Calculated properties

α-cristobalite SiO₂(101) surface with 4.9 single silanol groups per nm², band of the antisymmetric Si-O stretch of O bonded to two Si (one mode per cell) at the reacting site before the step O-SiMe3* + Sn(NMe2)4 → O-Sn(NMe2)3* + SiMe3(NMe2) (earlier: SiMe3(NMe2) binds at O-H and loses NMe2 as HNMe2), simulation cell of 1.6 nm² | rev-vdW-DF2 (remark: such values missed their lab check in r2SCAN+rVV10) | harmonic normal-mode frequency: 1042 cm-1